Simulation summary

1. Al1 V8 in C2/m: PET-MAD-S 1.6 (machine-learned potential) atomic volume 13.8 Å³ per atom
2. diamond cubic Si in Fd-3m, Co substituting for Si, 1 in 32: PBEsol+SOC net magnetic moment of the simulation cell (spin only) 1 μ_B, maximum site-projected spin moment 0.512 μ_B, largest orbital moment magnitude on any atom 0.031 μ_B
3. Ca1 Ge1 Ir2 Si1 in P4/nmm: r²SCAN+D3(BJ)-ATM DOS near E_F (about ±0.4 eV) 0.409 states/eV per atom
4. Na2 Ni1 O2 in Cmc21, neutral V_O defect (6-fold site), simulation box of 30 atoms: HSE06 theoretical largest gap near E_F 2.503 eV, theoretical energy gap between occupied and unoccupied states 2.503 eV
5. (010)-oriented Mg1 Rh2 Zn3 surface in P21/m, 8.1 Å thin film: PBEsol surface energy σ 1.66 J/m2
6. Mg5Sc4 in I4/mmm, neutral Mg vacancy (next to 6 Mg and 6 Sc), 27-atom cell, Sc-rich: BEEF-vdW (remark: doubtful: it includes the strain energy of another functional's geometry) formation energy 1.44 eV
7. Al1 As4 In5 N2 in P3m1, neutral H_i defect, 36-atom supercell, elemental reference states: PET-OMAD-S (machine-learned potential) formation energy -0.73 eV
8. Ge2 Sn1 in Pmm2, neutral V_Ge defect (site 4 of 8), 24-atom supercell, Sn-rich conditions: r2SCAN formation energy 2.35 eV